First-principles data

HSE06 gives the Cu3Au5 (110) surface (P4/mmm) (6.0 Å thin film) a workfunction of 4.86 eV.
HSE06 gives the Cu3Ag (001) surface (Imma) (7.4 Å thin film) a workfunction of 4.14 eV.
HSE06+D3(BJ) predicts that a sheet of BiSb2Te4 (R-3m) (1 layer) has a workfunction of 4.25 eV.
vdW-DF3-opt2 predicts that the (101) surface of Zr4GaSi (P4/mcc) (8.3 Å film) has a workfunction of 3.76 eV.
PBEsol predicts that the In2AuNi (10-10) surface (P-3m1) (7.2 Å thin film) has a workfunction of 4.00 eV.
r²SCAN+SOC predicts that the AlCuZr (11-20) surface (P-6m2) (8.4 Å thin film) has a workfunction of 4.27 eV.
PBEsol predicts that a neutral vacancy on the tungsten sublattice (V_W) in a sheet of ordered W0.5Mo0.5Se0.5Te1.5 (supercell of 36 atoms) (remark: doubtful) has a workfunction of 4.69 eV.
HSE12s predicts that the Al2Cu3Au (001) surface (I4_1/amd) (23.0 Å thin film) has a workfunction of 4.55 eV.
PBEsol gives the PtRuP (110) surface (F-43m) (7.8 Å thin film) a workfunction of 4.90 eV.
r²SCAN predicts that the Cu6Ag (100) surface (Immm) (6.6 Å thin film) has a workfunction of 4.27 eV.
r²SCAN gives the SnV5 (100) surface (Cmmm) (6.5 Å thin film) a workfunction of 4.84 eV.
optB88-vdW predicts that the VNb3 (110) surface (Fm-3m) (9.1 Å thin film) has a workfunction of 4.25 eV.